{"compound": "the gas-phase protolysis MoH2Cp2 + HCl → MoHCp2Cl + H2", "method": "ωB97M-V//ωB97X-D3(BJ)", "remark": "this method missed its lab check on activation energies", "H(TS) − H(separated reactants) at 298 K on the singlet (S = 0) surface [kJ mol⁻¹]": 103.4}
{"compound": "NiCp2 adsorbed on Ni/Si-terminated NiSi(010) (axes b < a < c)", "method": "detailed balance with unit sticking on RPBE//rev-vdW-DF2", "remark": "the same calculation in rev-vdW-DF2 missed its lab check on binding energies", "desorption rate constant at 200 °C, log10(k/s⁻¹)": 9.9, "desorption rate constant at 300 °C, log10(k/s⁻¹)": 11.5, "desorption rate constant at 400 °C, log10(k/s⁻¹)": 12.5}
{"compound": "oxygen vacancy with 2 incorporated fluorine atoms near the interface of amorphous Al2O3 on amorphous In3GaZn2O8", "system": "d_int = 0.6 Å (in a-In3GaZn2O8, from interface #2)", "method": "r2SCAN", "remark": "one site in one model; a lower structure may be missing; not checked against measurements", "E_bind(2 F) referenced to free atoms, positive for binding, at EF = EV of a-In3GaZn2O8 [eV]": 7.76, "Eb relative to 2 free F atoms (positive if bound), EF at midgap of a-In3GaZn2O8 [eV]": 8.94, "binding energy against dissociation into 2 free F atoms (positive = bound), at EF = EC of amorphous In3GaZn2O8 [eV]": 10.12}
{"compound": "AlN(10-10) with 1 ML NH2 atop surface Al and 1 ML H atop surface N (one per site)", "system": "band of the N-H stretch of hydrogen-bonded NH bonded to three Al (one mode per cell) at the reacting site after the step N-H* + Hf(NEtMe)4 → N-Hf(NEtMe)3* + HNEtMe, supercell cross-section 0.9 nm²", "method": "PBEsol", "remark": "not checked against measurements; the product may have lower forms", "infrared intensity I⊥ (per cell, field perpendicular to the surface plane) [km/mol]": 26}